Relaxed structures from a DFT study of a Ga vacancy near the interface of pseudomorphic Al0.5Ga0.5N on GaN(0001)

They can include metastable forms and reference structures, such as a clean host or a free molecule. Learned potentials proposed many of the starting structures, and made any amorphous part.

A periodic cell (Al40Ga119N160, charge -3), relaxed in r2SCAN:
319
Lattice="12.7344 0 0 0 11.0283 0 0 0 25.6158" pbc="T T T"
N 0.001 1.84 0.719
N 3.181 1.838 0.672
N 6.369 1.84 0.72
N 9.548 1.839 0.675
N 1.589 4.596 0.667
N 4.777 4.598 0.713
N 7.957 4.595 0.675
N 11.143 4.597 0.72
N 3.185 7.354 0.709
N 6.364 7.352 0.669
N 9.552 7.355 0.72
N 12.732 7.352 0.668
N 1.593 10.111 0.713
N 4.772 10.109 0.668
N 7.96 10.112 0.721
N 11.14 10.11 0.675
Ga 1.596 0.922 1.339
Ga 4.769 0.916 1.327
Ga 7.963 0.924 1.344
Ga 11.137 0.918 1.331
Ga 0.006 3.681 1.341
Ga 3.177 3.676 1.325
Ga 6.37 3.681 1.341
Ga 9.545 3.675 1.332
Ga 1.587 6.432 1.323
Ga 4.778 6.438 1.336
Ga 7.952 6.432 1.329
Ga 11.148 6.438 1.341
Ga 3.188 9.193 1.336
Ga 6.359 9.188 1.326
Ga 9.555 9.194 1.343
Ga 12.73 9.188 1.325
N 1.592 0.921 3.292
N 4.772 0.918 3.285
N 7.96 0.922 3.296
N 11.139 0.919 3.289
N 0 3.678 3.294
N 3.18 3.676 3.283
N 6.367 3.678 3.294
N 9.547 3.676 3.289
N 1.588 6.433 3.282
N 4.775 6.435 3.289
N 7.955 6.433 3.286
N 11.143 6.435 3.294
N 3.184 9.192 3.289
N 6.364 9.19 3.284
N 9.551 9.192 3.295
N 12.731 9.19 3.284
Ga 3.183 1.839 3.932
Ga 6.364 1.839 3.932
Ga 9.55 1.84 3.939
Ga 12.733 1.839 3.932
Ga 1.592 4.597 3.933
Ga 4.772 4.596 3.93
Ga 7.957 4.596 3.936
Ga 11.141 4.596 3.933
Ga 0 7.353 3.933
Ga 3.181 7.352 3.928
Ga 6.365 7.353 3.934
Ga 9.548 7.352 3.932
Ga 1.59 10.109 3.929
Ga 4.774 10.11 3.933
Ga 7.956 10.109 3.932
Ga 11.142 10.11 3.935
N 3.182 1.838 5.879
N 6.364 1.838 5.882
N 9.549 1.84 5.888
N 12.732 1.838 5.882
N 1.59 4.595 5.88
N 4.773 4.595 5.879
N 7.957 4.595 5.885
N 11.139 4.595 5.883
N 3.181 7.352 5.875
N 6.365 7.352 5.881
N 9.548 7.353 5.882
N 12.732 7.352 5.88
N 1.59 10.109 5.878
N 4.773 10.11 5.88
N 7.957 10.111 5.881
N 11.14 10.111 5.883
Ga 1.59 0.918 6.534
Ga 4.772 0.919 6.534
Ga 7.955 0.919 6.536
Ga 11.142 0.92 6.536
Ga 3.181 3.675 6.533
Ga 6.363 3.677 6.535
Ga 9.548 3.679 6.538
Ga 12.732 3.677 6.535
Ga 1.592 6.434 6.534
Ga 4.77 6.434 6.535
Ga 7.955 6.434 6.535
Ga 11.14 6.434 6.535
Ga -0.001 9.19 6.531
Ga 3.18 9.188 6.534
Ga 6.364 9.191 6.531
Ga 9.548 9.19 6.534
N 1.589 0.919 8.476
N 4.772 0.919 8.474
N 7.955 0.92 8.482
N 11.139 0.92 8.48
N 3.18 3.672 8.47
N 6.364 3.676 8.479
N 9.547 3.678 8.483
N 12.729 3.675 8.478
N 1.589 6.433 8.47
N 4.769 6.433 8.473
N 7.955 6.433 8.475
N 11.138 6.432 8.477
N 3.18 9.187 8.473
N 6.365 9.191 8.468
N 9.547 9.19 8.48
N 12.73 9.191 8.468
Ga 0 1.838 9.138
Ga 3.181 1.837 9.138
Ga 6.358 1.839 9.14
Ga 9.549 1.84 9.133
Ga 1.593 4.598 9.136
Ga 4.767 4.597 9.139
Ga 7.952 4.599 9.138
Ga 11.142 4.597 9.139
Ga 9.545 7.349 9.138
Ga 0.003 7.353 9.135
Ga 6.359 7.353 9.135
Ga 1.59 10.104 9.138
Ga 4.771 10.106 9.135
Ga 7.951 10.106 9.135
Ga 11.144 10.107 9.132
Ga 3.178 7.35 9.157
N 3.182 1.827 11.077
N 6.361 1.838 11.081
N 9.549 1.844 11.077
N 12.729 1.835 11.08
N 1.595 4.586 11.059
N 4.763 4.585 11.066
N 7.954 4.601 11.079
N 11.139 4.597 11.084
N 3.174 7.348 11.078
N 9.543 7.35 11.079
N 6.366 7.36 11.058
N 12.73 7.359 11.057
N 1.578 10.104 11.064
N 4.782 10.107 11.058
N 7.956 10.111 11.079
N 11.137 10.112 11.072
Ga 1.593 0.901 11.736
Ga 4.767 0.899 11.746
Ga 7.953 0.922 11.721
Ga 11.14 0.918 11.73
Ga 0.013 3.684 11.732
Ga 3.177 3.674 11.736
Ga 6.349 3.686 11.737
Ga 9.544 3.685 11.735
Ga 7.935 6.443 11.745
Ga 11.155 6.444 11.731
Ga 0.003 9.182 11.732
Ga 6.351 9.183 11.732
Ga 9.548 9.189 11.72
Ga 1.6 6.436 11.81
Ga 4.753 6.44 11.793
Ga 3.181 9.17 11.792
N 1.368 6.301 13.643
N 4.966 6.36 13.625
N 3.219 9.397 13.624
N 4.773 0.928 13.7
N 7.999 0.932 13.668
N 11.096 0.892 13.691
N 1.595 0.956 13.676
N 3.145 3.643 13.688
N 0.002 3.656 13.673
N 6.417 3.671 13.674
N 9.517 3.66 13.694
N 7.955 6.429 13.7
N 11.134 6.465 13.672
N 6.344 9.179 13.689
N 9.579 9.215 13.668
N 12.687 9.174 13.686
Al 3.18 1.831 14.263
Ga 6.375 1.845 14.284
Al 9.549 1.84 14.268
Ga 12.726 1.83 14.284
Al 1.581 4.617 14.254
Ga 4.758 4.641 14.27
Al 7.947 4.609 14.264
Ga 11.154 4.612 14.271
Al 0.022 7.331 14.255
Al 6.332 7.337 14.264
Ga 9.546 7.358 14.287
Ga 1.627 10.073 14.272
Al 4.746 10.097 14.264
Ga 7.951 10.105 14.28
Al 11.145 10.102 14.269
N 3.149 1.815 16.171
N 9.517 1.821 16.171
N 1.55 4.558 16.167
N 4.806 4.599 16.25
N 7.926 4.58 16.171
N 11.169 4.616 16.244
N 6.345 7.338 16.177
N 12.684 7.338 16.168
N 4.751 10.101 16.177
N 7.99 10.129 16.249
N 11.104 10.091 16.172
N 0.019 1.853 16.253
N 6.405 1.856 16.254
N 9.579 7.376 16.256
N 1.61 10.134 16.25
N 3.213 7.371 16.559
Ga 1.613 6.445 16.733
Al 1.593 0.916 16.793
Ga 4.767 0.911 16.796
Al 7.962 0.921 16.8
Ga 11.134 0.912 16.802
Al 0.006 3.682 16.794
Ga 3.173 3.68 16.788
Al 6.365 3.682 16.794
Ga 9.542 3.679 16.796
Al 4.754 6.446 16.775
Ga 7.944 6.438 16.8
Al 11.151 6.443 16.796
Ga 0.003 9.178 16.792
Al 3.184 9.168 16.775
Ga 6.347 9.181 16.797
Al 9.554 9.194 16.801
N 7.999 0.938 18.704
N 1.621 0.952 18.702
N 0.026 3.692 18.702
N 6.413 3.692 18.702
N 4.863 6.425 18.722
N 11.17 6.455 18.703
N 9.586 9.213 18.706
N 3.219 9.273 18.722
N 4.75 0.915 18.775
N 11.107 0.899 18.775
N 3.151 3.659 18.772
N 9.519 3.657 18.771
N 1.519 6.393 18.781
N 7.939 6.416 18.777
N 6.338 9.175 18.778
N 12.699 9.174 18.774
Ga 3.191 7.358 19.152
Ga 0.006 1.845 19.322
Al 3.179 1.842 19.32
Ga 6.377 1.847 19.322
Al 9.547 1.837 19.327
Al 1.583 4.599 19.318
Ga 4.787 4.599 19.32
Al 7.956 4.596 19.324
Ga 11.151 4.603 19.321
Al 0 7.345 19.32
Al 6.37 7.347 19.329
Ga 9.56 7.357 19.324
Ga 1.6 10.122 19.322
Al 4.771 10.119 19.328
Ga 7.964 10.112 19.325
Al 11.142 10.105 19.326
N 3.148 1.816 21.227
N 9.516 1.821 21.229
N 1.555 4.568 21.228
N 7.925 4.576 21.229
N 6.342 7.338 21.234
N 12.692 7.337 21.229
N 3.217 7.373 21.247
N 4.749 10.096 21.233
N 11.105 10.092 21.229
N 0.029 1.858 21.3
N 6.403 1.859 21.3
N 4.809 4.606 21.302
N 11.173 4.616 21.299
N 9.584 7.373 21.302
N 1.616 10.134 21.302
N 7.994 10.132 21.301
Ga 3.175 3.672 21.846
Ga 1.601 6.439 21.813
Al 4.767 6.444 21.822
Al 3.188 9.18 21.821
Ga 12.727 9.186 21.849
Al 1.595 0.922 21.854
Ga 4.767 0.917 21.85
Al 7.963 0.924 21.856
Ga 11.135 0.916 21.852
Al 0.005 3.681 21.854
Al 6.371 3.681 21.855
Ga 9.543 3.675 21.852
Ga 7.951 6.431 21.853
Al 11.149 6.439 21.855
Ga 6.36 9.188 21.852
Al 9.556 9.195 21.856
N 4.811 6.457 23.74
N 3.22 9.212 23.74
N 1.628 0.944 23.757
N 4.741 0.903 23.821
N 7.996 0.942 23.759
N 11.107 0.901 23.822
N 0.034 3.698 23.757
N 3.149 3.657 23.819
N 6.405 3.698 23.758
N 9.516 3.657 23.822
N 1.558 6.415 23.803
N 7.926 6.413 23.822
N 11.177 6.455 23.758
N 6.335 9.173 23.822
N 9.587 9.213 23.759
N 12.698 9.173 23.82
Ga 0.005 1.843 24.379
Al 3.181 1.84 24.386
Ga 6.371 1.843 24.379
Al 9.548 1.838 24.39
Al 1.59 4.6 24.377
Ga 4.779 4.604 24.368
Al 7.957 4.595 24.389
Ga 11.147 4.599 24.379
Al 0.002 7.351 24.378
Ga 3.187 7.356 24.361
Al 6.361 7.351 24.38
Ga 9.556 7.356 24.38
Ga 1.6 10.111 24.368
Al 4.77 10.108 24.379
Ga 7.963 10.113 24.38
Al 11.141 10.109 24.389

A periodic cell (Al40Ga119N160, charge -2, net moment 1 μB), relaxed in r2SCAN:
319
Lattice="12.7344 0 0 0 11.0283 0 0 0 25.6158" pbc="T T T"
N 0 1.839 0.723
N 3.181 1.837 0.678
N 6.368 1.839 0.725
N 9.548 1.837 0.68
N 1.589 4.594 0.674
N 4.776 4.596 0.721
N 7.957 4.594 0.68
N 11.143 4.596 0.724
N 3.184 7.353 0.717
N 6.364 7.35 0.676
N 9.552 7.353 0.725
N 12.732 7.35 0.674
N 1.593 10.11 0.719
N 4.772 10.108 0.675
N 7.96 10.11 0.726
N 11.14 10.108 0.679
Ga 1.596 0.921 1.343
Ga 4.769 0.915 1.332
Ga 7.963 0.922 1.348
Ga 11.137 0.916 1.335
Ga 0.005 3.679 1.345
Ga 3.177 3.674 1.33
Ga 6.37 3.679 1.346
Ga 9.545 3.673 1.336
Ga 1.586 6.43 1.329
Ga 4.778 6.436 1.343
Ga 7.952 6.43 1.334
Ga 11.148 6.436 1.345
Ga 3.187 9.192 1.342
Ga 6.36 9.186 1.332
Ga 9.555 9.193 1.347
Ga 12.729 9.186 1.33
N 1.591 0.92 3.297
N 4.772 0.917 3.291
N 7.959 0.92 3.301
N 11.138 0.918 3.293
N -0.001 3.677 3.298
N 3.179 3.675 3.289
N 6.367 3.677 3.3
N 9.546 3.674 3.294
N 1.587 6.431 3.288
N 4.775 6.434 3.297
N 7.955 6.432 3.292
N 11.142 6.434 3.299
N 3.183 9.191 3.296
N 6.363 9.189 3.291
N 9.55 9.191 3.3
N 12.73 9.189 3.289
Ga 3.182 1.838 3.934
Ga 6.364 1.837 3.934
Ga 9.55 1.838 3.939
Ga 12.732 1.837 3.933
Ga 1.59 4.595 3.935
Ga 4.772 4.595 3.933
Ga 7.957 4.595 3.938
Ga 11.14 4.594 3.934
Ga -0.001 7.352 3.935
Ga 3.18 7.351 3.93
Ga 6.365 7.352 3.936
Ga 9.548 7.351 3.933
Ga 1.589 10.108 3.931
Ga 4.773 10.109 3.935
Ga 7.956 10.108 3.933
Ga 11.142 10.109 3.936
N 3.18 1.837 5.884
N 6.364 1.838 5.887
N 9.548 1.839 5.892
N 12.73 1.837 5.885
N 1.588 4.594 5.885
N 4.772 4.594 5.885
N 7.956 4.595 5.89
N 11.138 4.594 5.886
N 3.179 7.351 5.881
N 6.364 7.351 5.887
N 9.546 7.352 5.886
N 12.73 7.351 5.884
N 1.588 10.109 5.882
N 4.772 10.109 5.885
N 7.956 10.11 5.886
N 11.139 10.11 5.887
Ga 1.588 0.918 6.531
Ga 4.771 0.919 6.531
Ga 7.954 0.919 6.534
Ga 11.14 0.919 6.534
Ga 3.179 3.674 6.53
Ga 6.362 3.676 6.533
Ga 9.548 3.677 6.535
Ga 12.73 3.675 6.532
Ga 1.589 6.433 6.531
Ga 4.769 6.433 6.532
Ga 7.955 6.433 6.532
Ga 11.139 6.432 6.532
Ga 3.179 9.188 6.531
Ga 6.364 9.19 6.529
Ga 9.547 9.19 6.533
Ga 12.732 9.19 6.529
N 1.587 0.918 8.478
N 4.771 0.919 8.477
N 7.954 0.919 8.485
N 11.138 0.919 8.482
N 3.179 3.671 8.474
N 6.363 3.676 8.483
N 9.546 3.677 8.485
N 12.727 3.674 8.479
N 1.586 6.431 8.472
N 4.767 6.433 8.48
N 7.954 6.433 8.48
N 11.135 6.431 8.479
N 3.178 9.188 8.475
N 6.365 9.191 8.473
N 9.546 9.19 8.483
N 12.729 9.19 8.471
Ga 3.179 1.835 9.132
Ga 6.358 1.837 9.133
Ga 9.549 1.839 9.129
Ga 12.732 1.837 9.134
Ga 1.589 4.596 9.13
Ga 4.765 4.593 9.126
Ga 7.954 4.597 9.13
Ga 11.14 4.596 9.135
Ga 3.169 7.353 9.14
Ga 6.36 7.355 9.123
Ga 9.546 7.35 9.132
Ga 12.733 7.353 9.129
Ga 1.586 10.105 9.132
Ga 4.77 10.107 9.127
Ga 7.952 10.107 9.13
Ga 11.143 10.107 9.128
N 3.181 1.829 11.077
N 6.359 1.84 11.082
N 9.548 1.843 11.077
N 12.727 1.833 11.08
N 1.591 4.585 11.057
N 4.762 4.591 11.07
N 7.953 4.6 11.079
N 11.137 4.596 11.084
N 3.164 7.351 11.077
N 6.361 7.358 11.064
N 9.54 7.351 11.08
N 12.726 7.358 11.056
N 1.578 10.103 11.063
N 4.782 10.109 11.056
N 7.954 10.111 11.081
N 11.137 10.111 11.073
Ga 1.589 0.901 11.731
Ga 4.765 0.903 11.739
Ga 7.954 0.924 11.716
Ga 11.139 0.916 11.728
Ga 0.007 3.679 11.728
Ga 3.167 3.671 11.728
Ga 6.353 3.683 11.721
Ga 9.545 3.681 11.731
Ga 4.741 6.447 11.702
Ga 7.943 6.441 11.73
Ga 11.151 6.441 11.726
Ga 0.001 9.181 11.73
Ga 6.352 9.192 11.726
Ga 9.549 9.191 11.717
Ga 1.582 6.429 11.798
Ga 3.179 9.184 11.774
N 1.381 6.3 13.638
N 5.005 6.336 13.593
N 3.237 9.376 13.617
N 1.6 0.941 13.673
N 4.769 0.933 13.697
N 7.992 0.946 13.666
N 11.094 0.889 13.69
N -0.001 3.65 13.671
N 3.138 3.643 13.687
N 6.397 3.701 13.669
N 9.508 3.662 13.692
N 7.923 6.428 13.693
N 11.129 6.46 13.67
N 6.346 9.19 13.689
N 9.575 9.215 13.667
N 12.691 9.169 13.685
Al 3.172 1.823 14.267
Al 9.55 1.842 14.271
Ga 12.726 1.821 14.286
Ga 6.369 1.85 14.287
Al 1.567 4.612 14.259
Ga 4.736 4.577 14.305
Al 7.949 4.608 14.272
Ga 11.15 4.605 14.274
Al 0.024 7.329 14.258
Al 6.377 7.392 14.299
Ga 9.545 7.361 14.288
Ga 1.632 10.058 14.274
Al 4.752 10.109 14.269
Ga 7.959 10.121 14.285
Al 11.148 10.1 14.27
N 3.149 1.814 16.17
N 9.517 1.821 16.17
N 1.551 4.557 16.168
N 7.925 4.581 16.172
N 11.168 4.613 16.243
N 6.343 7.339 16.183
N 12.691 7.333 16.166
N 1.617 10.124 16.247
N 4.753 10.102 16.175
N 7.991 10.13 16.248
N 11.106 10.088 16.17
N 0.022 1.848 16.252
N 6.404 1.86 16.25
N 4.805 4.601 16.253
N 9.577 7.373 16.251
N 3.232 7.361 16.465
Ga 1.627 6.447 16.736
Al 1.595 0.909 16.796
Ga 4.765 0.912 16.804
Al 7.963 0.923 16.805
Ga 11.135 0.909 16.806
Al 0.006 3.678 16.798
Ga 3.164 3.674 16.803
Al 6.369 3.681 16.807
Ga 9.544 3.676 16.803
Al 4.755 6.446 16.805
Ga 7.949 6.434 16.814
Al 11.155 6.439 16.798
Ga 0.004 9.175 16.795
Al 3.191 9.155 16.773
Ga 6.349 9.191 16.812
Al 9.556 9.194 16.805
N 1.624 0.945 18.701
N 7.997 0.938 18.705
N 0.028 3.691 18.702
N 6.41 3.692 18.706
N 4.853 6.429 18.73
N 11.173 6.452 18.701
N 3.221 9.249 18.715
N 9.586 9.211 18.705
N 4.749 0.909 18.776
N 11.107 0.898 18.775
N 3.152 3.656 18.775
N 9.519 3.656 18.772
N 1.536 6.399 18.774
N 7.937 6.414 18.78
N 6.339 9.172 18.781
N 12.701 9.171 18.772
Ga 3.191 7.355 19.227
Ga 0.008 1.842 19.327
Al 3.178 1.837 19.328
Ga 6.376 1.843 19.332
Al 9.548 1.835 19.332
Al 1.584 4.599 19.323
Ga 4.786 4.596 19.335
Al 7.957 4.593 19.334
Ga 11.152 4.601 19.328
Al 0.003 7.343 19.322
Al 6.37 7.346 19.34
Ga 9.564 7.356 19.332
Ga 1.603 10.114 19.324
Al 4.769 10.113 19.332
Ga 7.967 10.112 19.334
Al 11.143 10.103 19.33
N 3.148 1.815 21.23
N 9.516 1.819 21.231
N 1.556 4.568 21.229
N 7.925 4.574 21.233
N 6.341 7.335 21.239
N 12.695 7.333 21.228
N 4.747 10.093 21.234
N 11.106 10.089 21.23
N 0.03 1.856 21.3
N 6.402 1.856 21.304
N 4.808 4.606 21.308
N 11.174 4.613 21.3
N 3.218 7.37 21.266
N 9.584 7.371 21.303
N 1.619 10.129 21.302
N 7.994 10.129 21.304
Ga 1.595 6.434 21.831
Al 4.772 6.439 21.841
Al 3.188 9.183 21.839
Al 1.596 0.919 21.859
Ga 4.767 0.914 21.859
Al 7.964 0.922 21.863
Ga 11.136 0.913 21.858
Al 0.006 3.679 21.859
Ga 3.174 3.67 21.856
Al 6.372 3.678 21.864
Ga 9.544 3.672 21.86
Ga 7.953 6.429 21.862
Al 11.15 6.437 21.86
Ga 6.36 9.187 21.86
Al 9.557 9.193 21.863
Ga 12.728 9.184 21.854
N 3.22 9.21 23.749
N 1.628 0.941 23.76
N 4.741 0.9 23.825
N 7.996 0.94 23.763
N 11.108 0.899 23.825
N 0.035 3.696 23.76
N 3.149 3.655 23.824
N 6.405 3.696 23.764
N 9.517 3.656 23.826
N 1.558 6.413 23.812
N 7.926 6.412 23.827
N 4.811 6.455 23.751
N 11.178 6.453 23.761
N 6.334 9.171 23.826
N 9.587 9.211 23.763
N 12.699 9.17 23.823
Ga 0.005 1.841 24.384
Al 3.18 1.837 24.393
Ga 6.371 1.841 24.386
Al 9.549 1.836 24.395
Al 1.589 4.596 24.386
Ga 4.779 4.601 24.378
Al 7.957 4.593 24.396
Ga 11.148 4.598 24.385
Al 0.001 7.349 24.387
Al 6.362 7.35 24.389
Ga 3.187 7.354 24.373
Ga 9.557 7.354 24.386
Ga 1.599 10.11 24.377
Al 4.77 10.106 24.388
Ga 7.964 10.112 24.387
Al 11.141 10.107 24.393

A periodic cell (Al40Ga119N160, charge -2, net moment 1 μB), relaxed in r2SCAN:
319
Lattice="12.7344 0 0 0 11.0283 0 0 0 25.6158" pbc="T T T"
N 0.002 1.839 0.721
N 3.182 1.837 0.674
N 6.369 1.839 0.721
N 9.549 1.837 0.677
N 1.59 4.594 0.673
N 4.777 4.596 0.719
N 7.957 4.594 0.676
N 11.145 4.596 0.721
N -0.001 7.351 0.673
N 3.186 7.353 0.717
N 6.365 7.351 0.674
N 9.553 7.353 0.721
N 1.594 10.11 0.718
N 4.774 10.108 0.673
N 7.961 10.11 0.722
N 11.141 10.108 0.676
Ga 1.598 0.922 1.346
Ga 4.77 0.916 1.334
Ga 7.964 0.922 1.348
Ga 11.138 0.916 1.335
Ga 0.006 3.68 1.347
Ga 3.178 3.673 1.333
Ga 6.372 3.68 1.347
Ga 9.546 3.674 1.336
Ga 1.587 6.43 1.333
Ga 4.78 6.436 1.345
Ga 7.953 6.43 1.335
Ga 11.149 6.437 1.347
Ga 3.189 9.193 1.345
Ga 6.361 9.187 1.334
Ga 9.556 9.193 1.347
Ga 12.73 9.187 1.334
N 1.593 0.92 3.297
N 4.773 0.917 3.29
N 7.96 0.92 3.3
N 11.14 0.918 3.292
N 0.002 3.677 3.299
N 3.181 3.675 3.29
N 6.368 3.677 3.299
N 9.548 3.675 3.292
N 1.589 6.432 3.289
N 4.777 6.434 3.297
N 7.956 6.432 3.291
N 11.144 6.434 3.299
N 3.185 9.191 3.296
N 6.364 9.189 3.291
N 9.552 9.191 3.299
N 12.732 9.189 3.29
Ga -0.001 1.837 3.937
Ga 3.184 1.838 3.939
Ga 6.365 1.837 3.937
Ga 9.551 1.839 3.941
Ga 1.593 4.596 3.94
Ga 4.774 4.595 3.937
Ga 7.959 4.595 3.941
Ga 11.142 4.594 3.937
Ga 0.001 7.352 3.94
Ga 3.182 7.351 3.936
Ga 6.366 7.352 3.94
Ga 9.549 7.351 3.937
Ga 1.591 10.108 3.936
Ga 4.775 10.109 3.94
Ga 7.957 10.108 3.937
Ga 11.143 10.109 3.94
N -0.001 1.837 5.888
N 3.183 1.837 5.888
N 6.365 1.837 5.888
N 9.55 1.838 5.891
N 1.591 4.595 5.888
N 4.774 4.595 5.886
N 7.958 4.595 5.89
N 11.141 4.594 5.888
N 0 7.351 5.888
N 3.182 7.351 5.884
N 6.365 7.351 5.888
N 9.549 7.351 5.888
N 1.591 10.108 5.886
N 4.774 10.108 5.888
N 7.957 10.109 5.888
N 11.142 10.109 5.889
Ga 1.591 0.917 6.538
Ga 4.773 0.917 6.538
Ga 7.956 0.918 6.537
Ga 11.143 0.919 6.537
Ga 0 3.676 6.537
Ga 3.183 3.675 6.538
Ga 6.364 3.676 6.539
Ga 9.55 3.677 6.538
Ga 1.593 6.433 6.54
Ga 4.771 6.433 6.541
Ga 7.956 6.433 6.538
Ga 11.142 6.433 6.537
Ga 0.001 9.189 6.536
Ga 3.182 9.186 6.54
Ga 6.364 9.189 6.537
Ga 9.549 9.189 6.536
N 1.59 0.916 8.484
N 4.773 0.916 8.482
N 7.956 0.918 8.486
N 11.141 0.919 8.483
N 3.182 3.673 8.48
N 6.364 3.676 8.486
N 9.549 3.677 8.486
N 12.732 3.675 8.484
N 1.592 6.432 8.479
N 4.769 6.433 8.483
N 7.955 6.433 8.482
N 11.14 6.432 8.483
N 3.181 9.185 8.483
N 6.365 9.189 8.479
N 9.548 9.189 8.484
N 12.733 9.19 8.477
Ga 0.001 1.837 9.136
Ga 3.183 1.837 9.137
Ga 6.36 1.837 9.137
Ga 9.55 1.839 9.13
Ga 1.594 4.598 9.139
Ga 4.768 4.598 9.145
Ga 7.954 4.597 9.136
Ga 11.143 4.596 9.137
Ga 9.547 7.349 9.136
Ga 0.005 7.351 9.138
Ga 6.359 7.351 9.14
Ga 1.593 10.102 9.143
Ga 4.77 10.104 9.14
Ga 7.952 10.105 9.133
Ga 11.145 10.107 9.13
Ga 3.179 7.349 9.164
N 3.184 1.828 11.08
N 6.362 1.836 11.082
N 9.551 1.842 11.077
N 12.73 1.834 11.081
N 1.596 4.589 11.069
N 4.766 4.591 11.079
N 7.956 4.599 11.081
N 11.14 4.595 11.086
N 3.175 7.346 11.093
N 9.544 7.349 11.081
N -0.001 7.356 11.067
N 6.362 7.355 11.073
N 1.585 10.101 11.078
N 4.777 10.104 11.072
N 7.956 10.109 11.082
N 11.139 10.111 11.075
Ga 1.593 0.904 11.729
Ga 4.77 0.902 11.74
Ga 7.955 0.921 11.717
Ga 11.141 0.917 11.726
Ga 0.012 3.681 11.727
Ga 3.178 3.674 11.733
Ga 6.354 3.683 11.73
Ga 9.546 3.682 11.73
Ga 7.941 6.44 11.739
Ga 11.153 6.442 11.726
Ga 0.002 9.182 11.73
Ga 6.355 9.183 11.731
Ga 9.55 9.189 11.716
Ga 1.6 6.435 11.816
Ga 4.751 6.442 11.802
Ga 3.181 9.165 11.802
N 4.772 0.926 13.699
N 8.001 0.932 13.667
N 11.098 0.892 13.69
N 1.598 0.955 13.674
N 3.148 3.641 13.691
N 0.006 3.658 13.672
N 6.418 3.671 13.672
N 9.519 3.659 13.693
N 1.383 6.309 13.664
N 4.956 6.364 13.657
N 7.955 6.426 13.698
N 11.137 6.463 13.671
N 6.348 9.179 13.692
N 9.58 9.214 13.667
N 12.688 9.174 13.689
N 3.219 9.382 13.655
Al 1.581 4.61 14.249
Al 3.182 1.829 14.259
Ga 6.379 1.843 14.278
Al 9.551 1.84 14.265
Ga 12.725 1.83 14.278
Ga 4.766 4.62 14.264
Al 7.952 4.606 14.261
Ga 11.154 4.609 14.267
Al 0.017 7.334 14.25
Al 6.35 7.342 14.262
Ga 9.548 7.358 14.28
Ga 1.613 10.085 14.265
Al 4.76 10.104 14.261
Ga 7.957 10.107 14.276
Al 11.144 10.104 14.265
N 3.151 1.813 16.168
N 9.519 1.821 16.168
N 0.02 1.853 16.25
N 6.409 1.854 16.25
N 1.555 4.556 16.167
N 4.811 4.592 16.246
N 7.929 4.58 16.168
N 11.171 4.616 16.242
N 6.356 7.34 16.174
N 12.686 7.34 16.168
N 1.607 10.138 16.246
N 4.761 10.105 16.174
N 7.995 10.13 16.246
N 11.106 10.092 16.169
N 9.582 7.376 16.252
N 3.219 7.371 16.442
Ga 1.573 6.42 16.731
Al 1.592 0.922 16.791
Ga 4.774 0.92 16.795
Al 7.966 0.921 16.799
Ga 11.134 0.913 16.801
Al 0.002 3.676 16.792
Ga 3.177 3.671 16.788
Al 6.375 3.676 16.792
Ga 9.545 3.676 16.795
Al 4.805 6.419 16.751
Ga 7.958 6.433 16.799
Al 11.147 6.44 16.793
Al 3.188 9.222 16.751
Ga 6.361 9.187 16.796
Al 9.556 9.195 16.8
Ga 12.73 9.185 16.792
N 1.626 0.944 18.698
N 7.998 0.939 18.702
N 0.032 3.695 18.697
N 6.409 3.695 18.698
N 1.554 6.411 18.749
N 4.824 6.447 18.685
N 11.176 6.453 18.699
N 3.22 9.225 18.685
N 9.587 9.212 18.702
N 4.747 0.906 18.77
N 11.109 0.9 18.772
N 3.153 3.656 18.766
N 9.52 3.657 18.768
N 7.933 6.414 18.772
N 6.34 9.174 18.771
N 12.701 9.174 18.768
Ga 0.008 1.843 19.323
Al 3.181 1.838 19.322
Ga 6.376 1.844 19.324
Al 9.548 1.837 19.328
Al 1.589 4.596 19.312
Ga 4.784 4.6 19.313
Al 7.957 4.593 19.326
Ga 11.151 4.6 19.323
Al 0.001 7.349 19.314
Al 6.365 7.35 19.318
Ga 3.192 7.356 19.283
Ga 9.561 7.357 19.326
Ga 1.601 10.114 19.314
Al 4.773 10.109 19.317
Ga 7.967 10.114 19.327
Al 11.141 10.107 19.328
N 3.149 1.818 21.223
N 9.516 1.819 21.227
N 1.557 4.575 21.217
N 7.925 4.575 21.226
N 6.334 7.332 21.221
N 12.7 7.332 21.218
N 4.742 10.09 21.22
N 11.108 10.089 21.227
N 0.032 1.857 21.296
N 6.401 1.857 21.297
N 4.808 4.613 21.29
N 11.175 4.614 21.295
N 3.217 7.371 21.275
N 9.584 7.372 21.297
N 1.624 10.128 21.291
N 7.992 10.129 21.298
Ga 3.176 3.673 21.848
Ga 1.588 6.431 21.842
Al 4.778 6.437 21.846
Al 3.188 9.19 21.846
Ga 12.729 9.184 21.85
Al 1.597 0.921 21.854
Ga 4.767 0.914 21.852
Al 7.964 0.922 21.859
Ga 11.136 0.915 21.856
Al 0.006 3.68 21.854
Al 6.371 3.68 21.855
Ga 9.544 3.672 21.856
Ga 7.951 6.429 21.853
Al 11.15 6.437 21.855
Ga 6.358 9.185 21.851
Al 9.556 9.193 21.859
N 4.812 6.455 23.75
N 3.221 9.211 23.749
N 1.629 0.94 23.754
N 4.742 0.899 23.818
N 7.996 0.941 23.758
N 11.109 0.9 23.821
N 0.037 3.698 23.755
N 3.15 3.657 23.816
N 6.404 3.698 23.756
N 9.517 3.657 23.821
N 1.559 6.414 23.812
N 7.925 6.414 23.819
N 11.18 6.455 23.755
N 6.333 9.171 23.818
N 9.588 9.212 23.758
N 12.701 9.17 23.817
Ga 0.006 1.842 24.383
Al 3.182 1.837 24.389
Ga 6.372 1.841 24.383
Al 9.549 1.837 24.393
Al 1.591 4.595 24.388
Ga 4.78 4.599 24.38
Al 7.957 4.594 24.392
Ga 11.149 4.599 24.383
Al 0 7.351 24.389
Ga 3.189 7.355 24.378
Al 6.364 7.351 24.389
Ga 9.557 7.355 24.383
Ga 1.598 10.111 24.38
Al 4.772 10.107 24.389
Ga 7.964 10.112 24.384
Al 11.142 10.108 24.392
